lead titanium tin oxide Pb₂TiSnO₆ (I4mm, no. 107), -0.8% biaxial strain in the (001) plane / MACE-MPA-0 (machine-learned potential) (remark: doubtful: it relaxed to a cell whose proportions differ from the given one's by over 8%) / cell volume per atom: 14.9 Å³ per atom
Nd₄NiGa₁₈ intermetallic (I4/mmm, no. 139) / DFT (PBE) / formation energy from the elements: -0.42 eV/atom
ordered Ga₀.₂Al₀.₈Sb (I-4, no. 82) / AM05 / directional harmonic mean hole mass ⟨1/m_h*⟩⁻¹: 0.137 mₑ
moly disulfide, ultrathin sheet, +4% biaxial strain in its plane / non-SCC DFTB+LJ (tight binding) / lowest ω_opt(Γ) (< 0 if imaginary): 474.2 cm-1
molybdenum diarsenide (I4/mmm, no. 139) / PBE+D3(BJ) / lowest ω_opt(Γ) (< 0 if imaginary): 144.9 cm-1
GaAl₂BSb₄ (P3m1, no. 156) / SevenNet-0 (machine-learned potential) / G_Hill: 14.31 GPa / VRH Young's modulus: 38.98 GPa / c11: 61.42 GPa / c12: 35.77 GPa / c13: 34.69 GPa / c33: 100.8 GPa
Rb₂Mg₂SbBi (P4mm, no. 99), +2% uniaxial strain along [001] / DFT (PBE) / E_strain: 0.826 meV atom⁻¹ / σ_uniaxial (tensile > 0): 0.370 GPa
platinum iridium silicide PtIrSi (Pm, no. 6) / MACE-MPA-0 (machine-learned potential) / formation energy from the elements: -0.49 eV/atom